Ni5Ga3Ge2 (Cmcm) by r²SCAN → electrons per atom (filled shells, Ni 3d) 8.9, band centre from the Fermi level (filled shells, Ni 3d) -2.28 eV, electrons per atom (filled shells, Ga 4s) 1.1, band centre from the Fermi level (filled shells, Ga 4s) -7.27 eV, electrons per atom (filled shells, Ga 4p) 2.3, band centre from the Fermi level (filled shells, Ga 4p) -4.49 eV